First-principles data

## reaction MoCp(CO)2(NO)* + O* → Mo(cyclo[CCHCHCHCH])(CO)2(NO)* + OH* on Mo(110) precovered with 4.6 O per nm², A = 1.75 nm²
harmonic transition-state theory on rev-vdW-DF2 results
remark: this method missed its lab check on clean surfaces' barriers; the barrier may be too high, as the path starts above the reactants' lowest state; may be too fast, as any rise to the separated fragments isn't counted
base-10 logarithm of the per-site forward rate constant in s⁻¹ at 200 °C and unit coverages: -16.7
base-10 logarithm of the per-site forward rate constant in s⁻¹ at 300 °C and unit coverages: -11.4
base-10 logarithm of the per-site forward rate constant in s⁻¹ at 400 °C and unit coverages: -7.7

## reaction Ru(CH2CHCHCH2)(PhEt)* + O* → Ru(PhEt)* + CH2CHCHCH2O* on Ru(10-15) precovered with 5.9 O per nm², 1.69 nm² cell, PhEt: ethylbenzene
harmonic transition-state theory on rev-vdW-DF2 results
remark: this method missed its lab check on clean surfaces' barriers; the layer rearranges into a higher form than its reference, and a lower one may exist; the search may have missed a lower arrangement of the layer; only an estimate, as no saddle converged; may be too fast, as any rise to the separated fragments isn't counted
base-10 logarithm of the per-site forward rate constant in s⁻¹ at 200 °C and unit coverages: 7.5
base-10 logarithm of the per-site forward rate constant in s⁻¹ at 300 °C and unit coverages: 8.4
base-10 logarithm of the per-site forward rate constant in s⁻¹ at 400 °C and unit coverages: 9.1

## conversion of surface-bound RhCl(PF3)2 and BH2 into surface-bound Rh(PF3)2 and BH2Cl on Rh(211)
harmonic transition-state theory on RPBE//rev-vdW-DF2 results
remark: a bond is so stretched that an adsorbate may be little more than its pieces; the barrier may be far too high, as the path may not begin at the reactant's lowest pose; the path may not begin at the reactant's pose; no saddle, as the path falls straight to the products
base-10 logarithm of the per-site forward rate constant in s⁻¹ at 200 °C and unit coverages: 2.9
base-10 logarithm of the per-site forward rate constant in s⁻¹ at 300 °C and unit coverages: 4.5
base-10 logarithm of the per-site forward rate constant in s⁻¹ at 400 °C and unit coverages: 5.6

## reaction Zn(C2H5)2* → Zn(C2H5)* + C2H5* on Ir(111) precovered with 3.1 acac per nm², 1.61 nm² cell, acac: acetylacetonate
harmonic transition-state theory on r²SCAN+rVV10//rev-vdW-DF2 results
remark: the same calculation in rev-vdW-DF2 missed its lab check on clean surfaces' barriers; it may split as it lands; the layer has a lower arrangement that the search missed; the layer rearranges into a higher form than its reference, and a lower one may exist; the search may have missed a lower arrangement of the layer; getting through the layer probably has a higher barrier; may be too fast, as any rise to the separated fragments isn't counted
log10 of the forward rate coefficient in s⁻¹ at 200 °C: 9.4
log10 of the forward rate coefficient in s⁻¹ at 300 °C: 9.6
log10 of the forward rate coefficient in s⁻¹ at 400 °C: 9.7